r2SCAN+rVV10 predicts that SiMe3(NEt2) adsorbed on hydroxylated monoclinic HfO2(-111), with 2.3 terminal OH and 2.3 bridging OH per nm² (intact molecule, surface coverage 0.76 nm^-2) has an adsorption-induced deformation energy of the surface of 0.09 eV, a ΔE_def of the adsorbate of 0.09 eV, an interaction term of the adsorption energy, with adsorbate and surface in their deformed geometries of -1.24 eV and a nonlocal correlation contribution to the adsorption energy (dispersion) of -0.60 eV.
r2SCAN+rVV10 predicts that VCp2 adsorbed on bare Cu(111) (intact molecule, surface coverage 1.14 nm^-2) has an adsorption-induced deformation energy of the surface of 0.02 eV, a ΔE_def of the adsorbate of 0.01 eV, an interaction term of the adsorption energy, with adsorbate and surface in their deformed geometries of -0.83 eV and a nonlocal correlation contribution to the adsorption energy (dispersion) of -0.53 eV.
r2SCAN+rVV10 gives XeF₂ on mono-H-terminated Si(100)-(2×1), both dimer atoms carrying one H each (intact molecule, surface coverage 0.85 nm^-2) (remark: at best metastable, as a reacted form is lower in r2SCAN+rVV10) an adsorption-induced deformation energy of the surface of 0.00 eV, a ΔE_def of the adsorbate of 0.00 eV, an interaction term of the adsorption energy, with adsorbate and surface in their deformed geometries of -0.24 eV, a nonlocal correlation contribution to the adsorption energy (dispersion) of -0.17 eV, a ΔZPE of adsorption of 0.01 eV and a maximum harmonic frequency of the adsorbate of 535 cm-1.
r2SCAN+rVV10 gives O adatom on clean MgO(100) (adsorbate surface density 0.71 × 10¹⁸ m⁻²) an adsorption-induced deformation energy of the surface of 0.70 eV, an interaction term of the adsorption energy, with adsorbate and surface in their deformed geometries of -2.87 eV, a nonlocal correlation contribution to the adsorption energy (dispersion) of -0.08 eV, a ΔZPE of adsorption of 0.08 eV and a maximum harmonic frequency of the adsorbate of 895 cm-1.
r2SCAN+rVV10 predicts that PhSH adsorbed on Ru(0001), with a full layer of H in fcc hollows (coverage 0.99 per nm², intact) has an adsorption-induced deformation energy of the surface of 0.01 eV, a ΔE_def of the adsorbate of 0.00 eV, an interaction term of the adsorption energy, with adsorbate and surface in their deformed geometries of -0.78 eV and a nonlocal correlation contribution to the adsorption energy (dispersion) of -0.55 eV.
r2SCAN+rVV10 predicts that O₂ adsorbed on Co(0001) precovered with 1 ML H in fcc hollows (intact molecule, surface coverage 1.19 nm^-2) (remark: at best metastable, as a reacted form is lower in r2SCAN+rVV10) has an adsorption-induced deformation energy of the surface of 0.00 eV, a ΔE_def of the adsorbate of 0.00 eV, an interaction term of the adsorption energy, with adsorbate and surface in their deformed geometries of -0.12 eV, a nonlocal correlation contribution to the adsorption energy (dispersion) of -0.09 eV, a ΔZPE of adsorption of 0.01 eV and a maximum harmonic frequency of the adsorbate of 1595 cm-1.
r2SCAN+rVV10 predicts that tetrahydrofuran adsorbed on hydroxylated α-Al2O3(0001), with 15.3 bridging OH per nm² (intact molecule, surface coverage 0.73 nm^-2) has an adsorption-induced deformation energy of the surface of 0.05 eV, a ΔE_def of the adsorbate of 0.02 eV, an interaction term of the adsorption energy, with adsorbate and surface in their deformed geometries of -0.75 eV and a nonlocal correlation contribution to the adsorption energy (dispersion) of -0.29 eV.
r2SCAN+rVV10 gives α-cristobalite SiO₂(101) (4.9 single silanols per nm²) with adsorbed GeI₄ (intact molecule, surface coverage 0.61 nm^-2) an adsorption-induced deformation energy of the surface of 0.13 eV, a ΔE_def of the adsorbate of 0.02 eV, an interaction term of the adsorption energy, with adsorbate and surface in their deformed geometries of -0.82 eV, a nonlocal correlation contribution to the adsorption energy (dispersion) of -0.42 eV, a ΔZPE of adsorption of 0.01 eV and a maximum harmonic frequency of the adsorbate of 266 cm-1.
r2SCAN+rVV10 gives H₂S on TiN(111) with θ(O) = 1 ML in the next N lattice positions and θ(H) = 1/3 ML on top of the O (intact molecule, surface coverage 1.08 nm^-2) (remark: an idealized termination) an adsorption-induced deformation energy of the surface of 0.03 eV, a ΔE_def of the adsorbate of 0.01 eV, an interaction term of the adsorption energy, with adsorbate and surface in their deformed geometries of -0.54 eV, a nonlocal correlation contribution to the adsorption energy (dispersion) of -0.15 eV, a ΔZPE of adsorption of 0.06 eV and a maximum harmonic frequency of the adsorbate of 2604 cm-1.
r2SCAN+rVV10 predicts that AlMe2Cl adsorbed on hydroxylated anatase TiO2(001), with 4.7 terminal OH per nm² (intact molecule, surface coverage 0.78 nm^-2) (remark: the real surface's reconstruction is left out; at best metastable, as a reacted form is lower in r2SCAN+rVV10) has an adsorption-induced deformation energy of the surface of 0.39 eV, a ΔE_def of the adsorbate of 0.43 eV, an interaction term of the adsorption energy, with adsorbate and surface in their deformed geometries of -2.49 eV and a nonlocal correlation contribution to the adsorption energy (dispersion) of -0.28 eV.
r2SCAN+rVV10 gives Me3SiCl on pristine GaAs(110) (intact molecule, surface coverage 0.74 nm^-2) an adsorption-induced deformation energy of the surface of 0.06 eV, a ΔE_def of the adsorbate of 0.07 eV, an interaction term of the adsorption energy, with adsorbate and surface in their deformed geometries of -0.74 eV and a nonlocal correlation contribution to the adsorption energy (dispersion) of -0.34 eV.
r2SCAN+rVV10 gives Hf(OMe)4 adsorbed on hydroxylated monoclinic ZrO2(-111), with 4.5 bridging OH per nm² (intact molecule, surface coverage 0.75 nm^-2) (remark: a bond of the surface opens) an adsorption-induced deformation energy of the surface of 1.39 eV, a ΔE_def of the adsorbate of 2.24 eV, an interaction term of the adsorption energy, with adsorbate and surface in their deformed geometries of -7.80 eV and a nonlocal correlation contribution to the adsorption energy (dispersion) of -0.81 eV.
r2SCAN+rVV10 predicts that EtSH adsorbed on a free monolayer of MoS2 (intact molecule, surface coverage 0.72 nm^-2) has an adsorption-induced deformation energy of the surface of 0.00 eV, a ΔE_def of the adsorbate of 0.00 eV, an interaction term of the adsorption energy, with adsorbate and surface in their deformed geometries of -0.33 eV and a nonlocal correlation contribution to the adsorption energy (dispersion) of -0.23 eV.
r2SCAN+rVV10 gives SiH₃ on 2×1-reconstructed Si₀.₅Ge₀.₅(100) with both atoms of each dimer capped by one H (intact molecule, surface coverage 0.82 nm^-2) (remark: one random arrangement of the alloy; at best metastable, as a reacted form is lower in r2SCAN+rVV10; a bond of the surface opens) an adsorption-induced deformation energy of the surface of 2.26 eV, a ΔE_def of the adsorbate of 0.02 eV, an interaction term of the adsorption energy, with adsorbate and surface in their deformed geometries of -3.20 eV, a nonlocal correlation contribution to the adsorption energy (dispersion) of -0.16 eV, a ΔZPE of adsorption of 0.10 eV and a maximum harmonic frequency of the adsorbate of 2198 cm-1.
r2SCAN+rVV10 gives the clean Al(111) surface with adsorbed ethanol (intact molecule, surface coverage 0.91 nm^-2) an adsorption-induced deformation energy of the surface of 0.08 eV, a ΔE_def of the adsorbate of 0.05 eV, an interaction term of the adsorption energy, with adsorbate and surface in their deformed geometries of -0.75 eV and a nonlocal correlation contribution to the adsorption energy (dispersion) of -0.20 eV.
r2SCAN+rVV10 predicts that H₂O on clean NiAl(110) (intact molecule, surface coverage 1.08 nm^-2) has an adsorption-induced deformation energy of the surface of 0.05 eV, a ΔE_def of the adsorbate of 0.02 eV, an interaction term of the adsorption energy, with adsorbate and surface in their deformed geometries of -0.71 eV, a nonlocal correlation contribution to the adsorption energy (dispersion) of -0.12 eV, a ΔZPE of adsorption of 0.08 eV and a maximum harmonic frequency of the adsorbate of 3724 cm-1.
r2SCAN+rVV10 predicts that the β-Si₃N₄(0001) surface bearing 6.0 NH₂ and 6.0 NH per nm², with adsorbed NbCl₅ (intact molecule, surface coverage 0.67 nm^-2) has an adsorption-induced deformation energy of the surface of 0.48 eV, a ΔE_def of the adsorbate of 0.63 eV, an interaction term of the adsorption energy, with adsorbate and surface in their deformed geometries of -2.56 eV, a nonlocal correlation contribution to the adsorption energy (dispersion) of -0.49 eV, a ΔZPE of adsorption of 0.02 eV and a maximum harmonic frequency of the adsorbate of 391 cm-1.
r2SCAN+rVV10 predicts that HfCl₄ adsorbed on Cl-terminated Ge(111), with one Cl on each top Ge atom (intact molecule, surface coverage 0.80 nm^-2) has an adsorption-induced deformation energy of the surface of 0.00 eV, a ΔE_def of the adsorbate of 0.00 eV, an interaction term of the adsorption energy, with adsorbate and surface in their deformed geometries of -0.33 eV, a nonlocal correlation contribution to the adsorption energy (dispersion) of -0.24 eV, a ΔZPE of adsorption of 0.01 eV and a maximum harmonic frequency of the adsorbate of 398 cm-1.
r2SCAN+rVV10 predicts that InCl₃ adsorbed on bare wurtzite-phase ZnO(10-10) (intact molecule, surface coverage 0.75 nm^-2) has an adsorption-induced deformation energy of the surface of 1.47 eV, a ΔE_def of the adsorbate of 1.18 eV, an interaction term of the adsorption energy, with adsorbate and surface in their deformed geometries of -6.27 eV, a nonlocal correlation contribution to the adsorption energy (dispersion) of -0.51 eV, a ΔZPE of adsorption of 0.04 eV and a maximum harmonic frequency of the adsorbate of 302 cm-1.
r2SCAN+rVV10 predicts that the bare Mo(110) surface with adsorbed ethanethiol (intact molecule, surface coverage 0.89 nm^-2) (remark: at best metastable, as a reacted form is lower in r2SCAN+rVV10) has an adsorption-induced deformation energy of the surface of 0.10 eV, a ΔE_def of the adsorbate of 0.03 eV, an interaction term of the adsorption energy, with adsorbate and surface in their deformed geometries of -2.05 eV and a nonlocal correlation contribution to the adsorption energy (dispersion) of -0.38 eV.
r2SCAN+rVV10 gives PCl₃ on unpassivated NiSi(010) in Pnma notation (short axis = b) (intact molecule, surface coverage 0.89 nm^-2) (remark: the thin slab distorts; the surface is metastable, as it has a lower form; at best metastable, as a reacted form is lower in r2SCAN+rVV10) an adsorption-induced deformation energy of the surface of 0.25 eV, a ΔE_def of the adsorbate of 2.36 eV, an interaction term of the adsorption energy, with adsorbate and surface in their deformed geometries of -5.02 eV, a nonlocal correlation contribution to the adsorption energy (dispersion) of -0.48 eV, a ΔZPE of adsorption of 0.02 eV and a maximum harmonic frequency of the adsorbate of 461 cm-1.